Computed values

r2SCAN meta-GGA predicts that orthorhombic SnZn3Zr2 in Fmmm, #69 has a formation energy of -0.40 eV/atom.
r2SCAN meta-GGA gives orthorhombic Cr5RuTa6 in Immm, #71 a formation energy of -0.05 eV/atom.
r2SCAN meta-GGA gives monoclinic C3PSc6 in P2_1/m, #11 a formation energy of -0.79 eV/atom.
r2SCAN meta-GGA predicts that tetragonal AlY4Zn in P4/mmm, #123 has a formation energy of -0.27 eV/atom.